Calculated properties

[DFT (r2SCAN)] ZrMnCoPt (F4̄3m): largest atom-resolved magnetic moment = 4.08 μ_B, J_s = 1.10 T, magnitude of the spin polarization at the Fermi level = 89 %, min(E_non-FM) − E_FM = 101 meV per magnetic atom
[r²SCAN+U+rVV10] K3Mo2O2Cl8 (Fmmm) (remark: the magnetic order is undecided): largest atom-resolved magnetic moment = 0.85 μ_B, J_s = 0.00 T, magnitude of the spin polarization at the Fermi level = 0.0 %, min(E_non-FM) − E_FM = -4 meV per magnetic atom